Crystal, Space group, Functional, Result, measured
Ba2CaWN4, "Pbca, #61", r²SCAN, electron density of states mass 1.8 m_e; effective density of conduction states at 300 K 6.1e+19 per cm³; distance to the next conduction band 0.00 eV; hole mass 5.6 m_e; hole density of states mass 8.0 m_e; effective density of valence states at 300 K 5.7e+20 per cm³, -
Na3DyBi2Se6, C2/m, r2SCAN+rVV10, electron density of states mass 1.2 m_e; effective density of conduction states at 300 K 3.2e+19 per cm³; distance to the next conduction band 0.68 eV; hole mass 0.56 m_e; hole density of states mass 0.99 m_e; effective density of valence states at 300 K 2.5e+19 per cm³, -
Na3Tl(NO3)4, "R32, #155", r²SCAN, electron density of states mass 11 m_e; effective density of conduction states at 300 K 8.9e+20 per cm³; distance to the next conduction band 0.00 eV; hole mass 15 m_e; hole density of states mass 12 m_e; effective density of valence states at 300 K 1e+21 per cm³, -
Ce3CdAlS7, "P63, #173", r²SCAN, electron density of states mass 11 m_e; effective density of conduction states at 300 K 9.6e+20 per cm³; distance to the next conduction band of its spin 0.00 eV; distance to the conduction bottom of the other spin 0.60 eV; hole density of states mass 20 m_e; effective density of valence states at 300 K 2.3e+21 per cm³, -
SmMoO4, "C2/c, #15", r2SCAN+U, electron density of states mass 1.2 m_e; effective density of conduction states at 300 K 3.4e+19 per cm³; distance to the next conduction band of its spin 0.81 eV; hole mass 13 m_e; hole density of states mass 13 m_e; effective density of valence states at 300 K 1.1e+21 per cm³, -
Rb3Tm(BO3)2, "P-3m1, #164", r²SCAN, electron density of states mass 0.56 m_e; effective density of conduction states at 300 K 1.1e+19 per cm³; distance to the next conduction band 2.23 eV; hole mass 2.1 m_e; hole density of states mass 3.8 m_e; effective density of valence states at 300 K 1.9e+20 per cm³, -
AgScSnSeS2, "Cmcm, #63", r²SCAN, electron density of states mass 1.9 m_e; effective density of conduction states at 300 K 6.7e+19 per cm³; distance to the next conduction band 0.00 eV; hole mass 0.95 m_e; hole density of states mass 1.5 m_e; effective density of valence states at 300 K 4.4e+19 per cm³, -
C6H6ClCuNO3, "P-1, #2", r2SCAN+rVV10, electron density of states mass 12 m_e; effective density of conduction states at 300 K 1.1e+21 per cm³; distance to the next conduction band of its spin 0.09 eV; hole mass 4.0 m_e; hole density of states mass 7.2 m_e; effective density of valence states at 300 K 4.9e+20 per cm³, -
KCaRuCl6, "P-31c, #163", r2SCAN+rVV10, electron density of states mass 12 m_e; effective density of conduction states at 300 K 1.1e+21 per cm³; distance to the next conduction band of its spin 0.00 eV; hole mass 16 m_e; hole density of states mass 12 m_e; effective density of valence states at 300 K 9.9e+20 per cm³, -
KPrP4O12, "P21, #4", r²SCAN, electron density of states mass 0.59 m_e; effective density of conduction states at 300 K 1.1e+19 per cm³; distance to the next conduction band 0.33 eV; hole mass 6.2 m_e; hole density of states mass 9.1 m_e; effective density of valence states at 300 K 6.9e+20 per cm³, -
LiCu2PdCl6, "P1, #1", r²SCAN, electron density of states mass 3.4 m_e; effective density of conduction states at 300 K 1.6e+20 per cm³; distance to the next conduction band of its spin 0.79 eV; distance to the conduction bottom of the other spin 0.81 eV; hole mass 7.4 m_e; hole density of states mass 7.7 m_e, -
Sr3Ta2VO9, "P-3m1, #164", r2SCAN+U, electron density of states mass 1.5 m_e; effective density of conduction states at 300 K 4.6e+19 per cm³; distance to the next conduction band of its spin 0.18 eV; hole mass 2.3 m_e; hole density of states mass 5.7 m_e; effective density of valence states at 300 K 3.4e+20 per cm³, -
Rb4Zr3Te16, C2/c, r2SCAN+rVV10, electron density of states mass 1.9 m_e; effective density of conduction states at 300 K 6.8e+19 per cm³; distance to the next conduction band 0.01 eV; hole mass 1.6 m_e; hole density of states mass 3.3 m_e; effective density of valence states at 300 K 1.5e+20 per cm³, -
calcium monosulfide, "P63/mmc, #194", r²SCAN, electron density of states mass 1.3 m_e; effective density of conduction states at 300 K 3.9e+19 per cm³; distance to the next conduction band 1.49 eV; hole mass 0.81 m_e; hole density of states mass 1.2 m_e; effective density of valence states at 300 K 3.5e+19 per cm³, -
InSnS2, P-1, r2SCAN+rVV10, electron density of states mass 1.7 m_e; effective density of conduction states at 300 K 5.6e+19 per cm³; distance to the next conduction band 0.10 eV; hole mass 0.69 m_e; hole density of states mass 1.5 m_e; effective density of valence states at 300 K 4.5e+19 per cm³, -
Np(SO4)2, "C2/m, #12", r²SCAN, electron density of states mass 16 m_e; effective density of conduction states at 300 K 1.6e+21 per cm³; distance to the next conduction band of its spin 0.22 eV; distance to the conduction bottom of the other spin 1.04 eV; hole mass 5.4 m_e; hole density of states mass 9.3 m_e, -
C10H12CuN4O4, P21/c, r2SCAN+rVV10, electron density of states mass 20 m_e; effective density of conduction states at 300 K 2.2e+21 per cm³; distance to the next conduction band of its spin 0.00 eV; hole density of states mass 18 m_e; effective density of valence states at 300 K 1.9e+21 per cm³; distance to the next valence band of its spin 0.00 eV, -
TlCeSe2, "R-3m, #166", r2SCAN+rVV10, electron density of states mass 18 m_e; effective density of conduction states at 300 K 1.9e+21 per cm³; distance to the next conduction band of its spin 0.00 eV; hole density of states mass 26 m_e; effective density of valence states at 300 K 3.4e+21 per cm³; distance to the next valence band of its spin 0.61 eV, -
USn2S4, "Pbam, #55", r2SCAN+rVV10, electron density of states mass 3.8 m_e; effective density of conduction states at 300 K 1.8e+20 per cm³; distance to the next conduction band of its spin 0.00 eV; distance to the conduction bottom of the other spin 0.27 eV; hole mass 2.8 m_e; hole density of states mass 4.6 m_e, -
Li3NpSe4, "P2/c, #13", r²SCAN, electron density of states mass 5.5 m_e; effective density of conduction states at 300 K 3.3e+20 per cm³; distance to the next conduction band of its spin 0.00 eV; hole mass 2.2 m_e; hole density of states mass 3.0 m_e; effective density of valence states at 300 K 1.3e+20 per cm³, -
RbTiF4, "P4/mbm, #127", r2SCAN+U, electron density of states mass 27 m_e; effective density of conduction states at 300 K 3.6e+21 per cm³; distance to the next conduction band of its spin 0.00 eV; hole mass 23 m_e; hole density of states mass 31 m_e; effective density of valence states at 300 K 4.4e+21 per cm³, -
orthorhombic cesium orthomolybdate, -, r²SCAN, electron density of states mass 9.6 m_e; effective density of conduction states at 300 K 7.5e+20 per cm³; distance to the next conduction band 0.00 eV; hole mass 14 m_e; hole density of states mass 18 m_e; effective density of valence states at 300 K 1.9e+21 per cm³, -
SrGa2P2, "P2/m, #10", r²SCAN, electron density of states mass 0.60 m_e; effective density of conduction states at 300 K 1.2e+19 per cm³; distance to the next conduction band 0.17 eV; hole mass 0.43 m_e; hole density of states mass 0.51 m_e; effective density of valence states at 300 K 9.2e+18 per cm³, -
FeCr(PO4)2, "P21/m, #11", r2SCAN+U, electron density of states mass 32 m_e; effective density of conduction states at 300 K 4.6e+21 per cm³; distance to the next conduction band of its spin 0.00 eV; hole mass 14 m_e; hole density of states mass 7.4 m_e; effective density of valence states at 300 K 5e+20 per cm³, -
C29H33BNO2P, "P1, #1", r2SCAN+rVV10, electron density of states mass 3.3 m_e; effective density of conduction states at 300 K 1.5e+20 per cm³; distance to the next conduction band 0.11 eV; hole mass 16 m_e; hole density of states mass 11 m_e; effective density of valence states at 300 K 8.7e+20 per cm³, -
(NH4)2NbOF5, "C2/c, #15", r2SCAN+rVV10, electron density of states mass 15 m_e; effective density of conduction states at 300 K 1.5e+21 per cm³; distance to the next conduction band 0.00 eV; hole density of states mass 35 m_e; effective density of valence states at 300 K 5.3e+21 per cm³; distance to the next valence band 0.00 eV, -
Na2LaYS4, "P2/m, #10", r²SCAN, electron density of states mass 0.85 m_e; effective density of conduction states at 300 K 2e+19 per cm³; distance to the next conduction band 0.09 eV; hole mass 1.7 m_e; hole density of states mass 5.3 m_e; effective density of valence states at 300 K 3.1e+20 per cm³, -
C6H8N2O2S, "P-1, #2", r2SCAN+rVV10, electron density of states mass 3.4 m_e; effective density of conduction states at 300 K 1.6e+20 per cm³; distance to the next conduction band 0.36 eV; hole mass 27 m_e; hole density of states mass 20 m_e; effective density of valence states at 300 K 2.2e+21 per cm³, -
NiGa2GeO6, "C2/c, #15", r2SCAN+U, electron density of states mass 0.29 m_e; effective density of conduction states at 300 K 4e+18 per cm³; distance to the next conduction band of its spin 1.79 eV; hole mass 6.7 m_e; hole density of states mass 8.8 m_e; effective density of valence states at 300 K 6.5e+20 per cm³, -
wurtzite gallium monoarsenide, -, r²SCAN, electron density of states mass 0.062 m_e; effective density of conduction states at 300 K 3.9e+17 per cm³; distance to the next conduction band 0.04 eV; hole mass 0.55 m_e; hole density of states mass 0.87 m_e; effective density of valence states at 300 K 2e+19 per cm³, GaAs (F-43m): hole mass 0.5 m_e (298 K)
LaAgMgTe3, "P21/m, #11", r2SCAN+rVV10, electron density of states mass 0.62 m_e; effective density of conduction states at 300 K 1.2e+19 per cm³; distance to the next conduction band 0.39 eV; hole mass 0.65 m_e; hole density of states mass 0.78 m_e; effective density of valence states at 300 K 1.7e+19 per cm³, -
BiZnIn2O6, "R3, #146", r²SCAN, electron density of states mass 1.3 m_e; effective density of conduction states at 300 K 3.9e+19 per cm³; distance to the next conduction band of its spin 2.61 eV; hole mass 4.0 m_e; hole density of states mass 5.1 m_e; effective density of valence states at 300 K 2.9e+20 per cm³, -